First-principles data

| compound | space group | theory | result |
|---|---|---|---|
| CaRhIn₅ | P4/mmm | r2SCAN | modulus of elasticity in shear 35.1 GPa; Young's modulus (Y) 89.2 GPa; Poisson's ratio (μ) 0.27; mass per unit volume 7.32 g/cm^3; bulk modulus of elasticity 64.5 GPa; elastic anisotropy (universal index) 0.10 |
| Cs2AuO2 | I4/mmm | HSE06 | theoretical direct band gap 1.70 eV |
| C₁₁H₁₀Br₂O₂ | P1̄ | r2SCAN+rVV10 | energy above the convex hull 194 meV atom⁻¹; cohesive energy of the solid 4.86 eV per atom; mass per unit volume 2.09 g/cm^3 |
| Hf₅Ru₆In | Immm | r2SCAN | indium electric field gradient (Vzz) -0.92 ×10²¹ V/m²; η of the EFG at In 0.10; magnitude of the In quadrupole coupling constant 17.1 MHz; In NQR frequency ν_NQR (highest line) 2.85 MHz |